Compound & Space group & System & Functional & Remark & Result & experiment \\
\hline
Ba6Mg7H26 & #71 & - & r2SCAN & - & average phonon frequency of the Ba atoms 87 cm-1; average phonon frequency of the Mg atoms 246 cm-1; average phonon frequency of the H atoms 882 cm-1 & - \\
gamma-NaAlO2 & - & - & r2SCAN & - & ordinary refractive index 1.579; n (E ∥ c) 1.565 & NaAlO2 (Pna21): refractive index = 1.566 (at 589 nm) \\
CaMg2Al2N4 & #8 & evaluated at temperature T = 600 K & r2SCAN & - & lattice heat conductivity 6.3 W/mK; phonon thermal conductivity of the isotopically pure crystal 6.4 W/mK; κph with boundary scattering for 100 nm grains 5.0 W/mK; phonon thermal diffusivity 2.0 mm²/s; CV 3.13 MJ/(m³ K); heat-capacity-weighted anharmonic linewidth (% of frequency) 2.3 & - \\
Tb2CuGe4O12 & #2 & - & r2SCAN & without LO-TO splitting & top zone-centre optical mode 882 cm-1 & - \\